DFT results

Sb substituting for S (site 2 of 3) in HfSn2S3Se3 (space group P3m1) (1 in 12) was studied in rev-vdW-DF2 (remark: doubtful), where its net spin moment of the cell equals 0.334 μB and its largest spin moment on one atom equals 0.061 μB.

Substitutional Cu on the Hg site (next to 2 Se and 2 Te) in Hg2Cd3Se4Te (space group P1, triclinic) (sublattice concentration 1/6) was studied in HSE (remark: doubtful), where its net spin moment of the cell equals 0.500 μB and its largest spin moment on one atom equals 0.136 μB.

Co substituting for Zn in Sc3ZnN2 (space group P63/mmc) (1 in 8) was studied in GGA-PBEsol (remark: doubtful), where its net spin moment of the cell equals 1.151 μB and its largest spin moment on one atom equals 1.138 μB.

Within r2SCAN+D3(BJ)-ATM, substitutional P on the S site in InAgGeS4 (space group I-4, tetragonal) (sublattice concentration 1/20) is found to have a net spin moment of the cell of 1 μB and a largest spin moment on one atom of 0.420 μB.

A neutral vacant Al site (14-fold site) in Al8Fe4Lu (space group I4/mmm, tetragonal) (26-atom supercell) was studied in r²SCAN (remark: doubtful), where its net spin moment of the cell equals 14.58 μB.

Within PBEsol+SOC, substitutional Lu on the Mg site (4-fold site) in hexagonal magnesium boron nitride (sublattice concentration 1/24) (remark: doubtful) is found to have a net spin moment of the cell of 0.556 μB and a largest spin moment on one atom of 0.013 μB.

Ni substituting for Ge in α-quartz GeO2 (space group P3121) (16.7% Ni) was studied in r²SCAN, where its net spin moment of the cell equals 4 μB and its largest spin moment on one atom equals 2.088 μB.

Within GGA-PBEsol, substitutional Se on the Cl site in ZrRb2ClBr5 (space group I4mm, tetragonal) (sublattice concentration 1/4) is found to have a net spin moment of the cell of 1 μB and a largest spin moment on one atom of 0.477 μB.